DFT results

formula, system, functional, result
first transition state in the aqueous cleavage of the Hf-O bond of Hf(OSiH3)2(OH)-OSiH3 (a cluster model of a silicate of Hf) by HF2⁻, "3 further explicit waters, etchant at 1 mol/L, a path on which the metal first binds the new group; at this point: Hf-F forms", B3LYP-D4/C-PCM, r(Hf–O_leaving) 2.022 Å; unsigned wavenumber of the imaginary mode 135 1/cm; length of the forming Hf–F bond 2.789 Å; angle θ between the incipient bond and the bond to the leaving group (LG) 135 degrees
the gas-phase protolysis Hf(OH)3Cl + H2O → Hf(OH)4 + HCl, -, ωB97X-D3(BJ), r_Hf–O (new bond in product 1) 1.93 Å; Hf–O Mayer bond order in the first product (new bond) 0.99; Hirshfeld partial charge on the Hf atom of the first product 0.88 e; H-Cl bond length in the second product (bond formed by the reaction) 1.28 Å; Mayer bond order between the newly bonded H and Cl atoms in the second product 0.99